With DFT-r2SCAN, we obtain for orthorhombic Al1 Y1 (Cmcm, No. 63) a ⟨μ_spin(Y)⟩ including induced moments of 0.28 Bohr magnetons.
Calculations on rhombohedral Cl6 Sr1 Tc1 (R-3, No. 148) with r²SCAN+rVV10 yield an energy separation to the next valence band of the same spin of 0.03 eV.
Calculations on Mn3Sn(PO4)4 (Pm) with r²SCAN+U yield a magnetic moment per atom of 0.0 μB/atom.
With DFT-r2SCAN, we obtain for GdRu2SiC (Cmcm) (remark: metallic, and in good metals electrons carry most of the heat) a bulk-to-shear modulus ratio of 2.29, a longitudinal sound velocity of 5.89 km/s, a vt of 3.09 km/s, a mean acoustic wave velocity of 3.46 km/s, a Debye temperature (ΘD) of 417 K and a κL,min of 1.1 W/m-K.